DFT results

With r2SCAN+rVV10, we obtain for Bi1 Sc1 Se1 Te2 (R-3m, no. 166) an a of 4.155 Å, a c-axis length of 61.31 Å, a volumetric mass density of 6.393 g/cm3 and an average nearest-neighbor distance ⟨dNN⟩ of 2.918 Å.

Calculations on As4 In5 P1 (I-4m2, no. 119) with r²SCAN yield an a of 4.294 Å, a c-axis length of 30.29 Å, a volumetric mass density of 5.380 g/cm3 and an average nearest-neighbor distance ⟨dNN⟩ of 2.622 Å.

With r²SCAN, we obtain for Ag1 F6 Pd1 Rb2 (Fm-3m, no. 225) an a of 8.671 Å, a volumetric mass density of 5.086 g/cm3 and an average nearest-neighbor distance ⟨dNN⟩ of 2.283 Å.

Calculations on A15 trichromium silicide with r²SCAN yield an a of 4.480 Å, a volumetric mass density of 6.800 g/cm3, an average nearest-neighbor distance ⟨dNN⟩ of 2.306 Å, a d_min(Si–first shell) of 2.504 Å and a d_max from Si to its first coordination shell of 2.504 Å. Experiment gives it a = 4.564 Å (A15, X-ray diffraction) and a density of 6.4 g/cm³ (cubic, 298 K).

With GGA-PBEsol, we obtain for C1 Sc3 Si1 (Pm-3m, no. 221) an a of 4.385 Å, a volumetric mass density of 3.446 g/cm3 and an average nearest-neighbor distance ⟨dNN⟩ of 2.374 Å.

Calculations on Br5 Cs2 Mo1 O1 (I4mm, no. 107) ((001) in-plane biaxial strain of +1.5%) with HSE yield an a of 7.853 Å, a c-axis length of 10.74 Å, a volumetric mass density of 3.898 g/cm3, an average nearest-neighbor distance ⟨dNN⟩ of 2.670 Å, a d_min(Cs–first shell) of 3.868 Å and a d_max from Cs to its first coordination shell of 4.012 Å.

Calculations on Al1 B1 N1 P1 (P3m1, no. 156) with r²SCAN yield an a of 3.157 Å, a c-axis length of 5.305 Å, a volumetric mass density of 3.001 g/cm3, an average nearest-neighbor distance ⟨dNN⟩ of 1.772 Å, a d_min(P–first shell) of 1.973 Å and a d_max from P to its first coordination shell of 1.973 Å.

With r²SCAN, we obtain for Ni1 Pt1 (C2/m, no. 12) an a of 4.681 Å, a b lattice parameter of 2.701 Å, a c-axis length of 4.513 Å, a volumetric mass density of 15.74 g/cm3, an average nearest-neighbor distance ⟨dNN⟩ of 2.630 Å and an average nearest-neighbor distance around Pt (CN = 12) of 2.666 Å.